Within r²SCAN, NbMn4Fe (No. 216) is found to have a mean atoms-in-molecules (AIM) charge on Nb of 0.86 e, a mean atoms-in-molecules (AIM) charge on Mn of -0.23 e and a mean atoms-in-molecules (AIM) charge on Fe of 0.06 e.

Within r²SCAN, Ca2MgZn4In3 (No. 115) is found to have a mean atoms-in-molecules (AIM) charge on Ca of 1.40 e, a mean atoms-in-molecules (AIM) charge on Mg of 1.41 e, a mean atoms-in-molecules (AIM) charge on Zn of -0.61 e and a mean atoms-in-molecules (AIM) charge on In of -0.59 e.

Within r2SCAN+rVV10, PSe (No. 12) is found to have a mean atoms-in-molecules (AIM) charge on P of 0.26 e and a mean atoms-in-molecules (AIM) charge on Se of -0.26 e.

Cs6MoP4 (No. 186) was studied in r2SCAN+rVV10, where its mean atoms-in-molecules (AIM) charge on Cs equals 0.71 e, its mean atoms-in-molecules (AIM) charge on Mo equals 1.01 e and its mean atoms-in-molecules (AIM) charge on P equals -1.31 e.

YZn3Ga2 (No. 71) was studied in r²SCAN, where its mean atoms-in-molecules (AIM) charge on Y equals 1.58 e, its mean atoms-in-molecules (AIM) charge on Zn equals -0.18 e and its mean atoms-in-molecules (AIM) charge on Ga equals -0.53 e.

In10IrS10 (No. 55) was studied in r2SCAN+rVV10, where its mean atoms-in-molecules (AIM) charge on In equals 1.09 e, its mean atoms-in-molecules (AIM) charge on Ir equals -1.22 e and its mean atoms-in-molecules (AIM) charge on S equals -0.97 e.

BiAlTeCl4 (I-4) was studied in r2SCAN+rVV10, where its mean atoms-in-molecules (AIM) charge on Bi equals 1.06 e, its mean atoms-in-molecules (AIM) charge on Al equals 2.46 e, its mean atoms-in-molecules (AIM) charge on Te equals -0.28 e and its mean atoms-in-molecules (AIM) charge on Cl equals -0.81 e.

C18H6Ag2N14 (No. 14) was studied in r2SCAN+rVV10, where its mean atoms-in-molecules (AIM) charge on Ag equals 0.76 e, its mean atoms-in-molecules (AIM) charge on C equals 0.73 e, its mean atoms-in-molecules (AIM) charge on N equals -1.10 e and its mean atoms-in-molecules (AIM) charge on H equals 0.12 e.

ScTaC2 (No. 166) was studied in r²SCAN, where its mean atoms-in-molecules (AIM) charge on Sc equals 1.73 e, its mean atoms-in-molecules (AIM) charge on Ta equals 2.11 e and its mean atoms-in-molecules (AIM) charge on C equals -1.92 e.

Within r2SCAN+rVV10, CN5S5O3F (P-1) is found to have a mean atoms-in-molecules (AIM) charge on C of 1.92 e, a mean atoms-in-molecules (AIM) charge on N of -1.51 e, a mean atoms-in-molecules (AIM) charge on S of 2.06 e, a mean atoms-in-molecules (AIM) charge on O of -1.33 e and a mean atoms-in-molecules (AIM) charge on F of -0.73 e.

Within r²SCAN, Mg3PtSn (C2/m) is found to have a mean atoms-in-molecules (AIM) charge on Mg of 1.51 e, a mean atoms-in-molecules (AIM) charge on Pt of -2.90 e and a mean atoms-in-molecules (AIM) charge on Sn of -1.64 e.

BaAgAl2 (R-3m) was studied in r²SCAN, where its mean atoms-in-molecules (AIM) charge on Ba equals 1.16 e, its mean atoms-in-molecules (AIM) charge on Ag equals -1.90 e and its mean atoms-in-molecules (AIM) charge on Al equals 0.37 e.

ScTiIrCu (F-43m) was studied in r²SCAN, where its mean atoms-in-molecules (AIM) charge on Sc equals 1.58 e, its mean atoms-in-molecules (AIM) charge on Ti equals 1.43 e, its mean atoms-in-molecules (AIM) charge on Ir equals -2.30 e and its mean atoms-in-molecules (AIM) charge on Cu equals -0.71 e.

YMg30CrO32 (No. 123) was studied in r2SCAN+U, where its mean atoms-in-molecules (AIM) charge on Y equals 2.12 e, its mean atoms-in-molecules (AIM) charge on Mg equals 1.74 e, its mean atoms-in-molecules (AIM) charge on Cr equals 0.89 e and its mean atoms-in-molecules (AIM) charge on O equals -1.73 e.

Within r²SCAN, RbBe2InF8 (No. 12) is found to have a mean atoms-in-molecules (AIM) charge on Rb of 0.94 e, a mean atoms-in-molecules (AIM) charge on Be of 1.78 e, a mean atoms-in-molecules (AIM) charge on In of 2.25 e and a mean atoms-in-molecules (AIM) charge on F of -0.84 e.

Within r²SCAN, Ca2MnNi2 (No. 12) is found to have a mean atoms-in-molecules (AIM) charge on Ca of 1.27 e, a mean atoms-in-molecules (AIM) charge on Mn of -0.15 e and a mean atoms-in-molecules (AIM) charge on Ni of -1.20 e.

SrCdZnO3 (No. 11) was studied in r²SCAN, where its mean atoms-in-molecules (AIM) charge on Sr equals 1.58 e, its mean atoms-in-molecules (AIM) charge on Cd equals 1.23 e, its mean atoms-in-molecules (AIM) charge on Zn equals 1.20 e and its mean atoms-in-molecules (AIM) charge on O equals -1.34 e.

Ba4Zn (No. 139) was studied in r²SCAN, where its mean atoms-in-molecules (AIM) charge on Ba equals 0.36 e and its mean atoms-in-molecules (AIM) charge on Zn equals -1.45 e.

Within r2SCAN+rVV10, SrSb2O4 (C2/m) is found to have a mean atoms-in-molecules (AIM) charge on Sr of 1.64 e, a mean atoms-in-molecules (AIM) charge on Sb of 1.87 e and a mean atoms-in-molecules (AIM) charge on O of -1.35 e.

NiAgAu (No. 129) was studied in r²SCAN, where its mean atoms-in-molecules (AIM) charge on Ni equals 0.19 e, its mean atoms-in-molecules (AIM) charge on Ag equals 0.11 e and its mean atoms-in-molecules (AIM) charge on Au equals -0.29 e.

V2Co9Pd (P4/mmm) was studied in r²SCAN, where its mean atoms-in-molecules (AIM) charge on V equals 1.06 e, its mean atoms-in-molecules (AIM) charge on Co equals -0.17 e and its mean atoms-in-molecules (AIM) charge on Pd equals -0.59 e.

La5B2O2N4 (No. 12) was studied in r²SCAN, where its mean atoms-in-molecules (AIM) charge on La equals 1.74 e, its mean atoms-in-molecules (AIM) charge on B equals 1.15 e, its mean atoms-in-molecules (AIM) charge on O equals -1.46 e and its mean atoms-in-molecules (AIM) charge on N equals -2.02 e.

ScPtAlSi (No. 12) was studied in r²SCAN, where its mean atoms-in-molecules (AIM) charge on Sc equals 1.57 e, its mean atoms-in-molecules (AIM) charge on Pt equals -2.75 e, its mean atoms-in-molecules (AIM) charge on Al equals 1.22 e and its mean atoms-in-molecules (AIM) charge on Si equals -0.04 e.

Within r²SCAN, La3Co2Sn3 (C2/m) is found to have a mean atoms-in-molecules (AIM) charge on La of 1.28 e, a mean atoms-in-molecules (AIM) charge on Co of -0.72 e and a mean atoms-in-molecules (AIM) charge on Sn of -0.80 e.